Simulation summary

reactant complex of the gas-phase abstraction Ni(acac)2 + NH2 → Ni(CH3C(O)CHC(CH2)O)(acac) + NH3, quartet; acac: acetylacetonate by ωB97X-D3(BJ) → Ni-N distance (additional bond between the two reactants) 1.91 Å, Ni-N Mayer bond order (additional bond between the two reactants) 0.70, total Hirshfeld charge on the first reactant's atoms -0.18 e, net spin population on the first reactant's atoms 2.12